Compound & Space group & Case & Functional & Remark & Result \\
\hline
BaY$_{2}$Si$_{2}$O$_{7}$F$_{2}$ & P-1, no. 2 & substitutional K impurity at the Ba site & r2SCAN with HSE06 band edges & further charges may be stable & (0/-1) thermodynamic transition level above the valence band edge 1.36 eV; (0/-1) thermodynamic transition level below the conduction band edge 5.57 eV \\
Cu$_{3}$In$_{2}$GaSe$_{6}$ & C2, no. 5 & Cu on the In site, site 2a at 0 0.5 0 & hybrid DFT (HSE06) & - & (-1/-2) thermodynamic transition level above the valence band edge 0.63 eV; (-1/-2) thermodynamic transition level below the conduction band edge 0.32 eV \\
beta-Ga2O3 & C2/m & Zn on Ga's site next to Zn on Ga's site & PBE0 & - & (0/-1) thermodynamic transition level above the valence band edge 1.71 eV; (-1/-2) thermodynamic transition level above the valence band edge 2.09 eV \\
monoclinic zirconium dioxide & P2$_{1}$/c, no. 14 & Si–Cl defect pair (Si$_{\mathrm{Zr}}$–Cl$_{\mathrm{O}}$) & PBE0 & - & (+1/-1) thermodynamic transition level above the valence band edge 5.25 eV \\